Computed values

HSE06-D3(BJ)//r²SCAN+rVV10 with a ωB97M-V cluster correction predicts that the reaction GeH3CH3(g) → GeH2CH3* + H* (dissociative adsorption) at two bonded surface atoms (bare Si and bare Si) on H-terminated Si(110) except at the reaction site (1.25 nm² surface cell) (remark: not checked against measurements) has an adsorption energy before reaction (negative if bound) of -0.60 eV and an overall reaction energy, from the separated reactants to the product of -2.49 eV.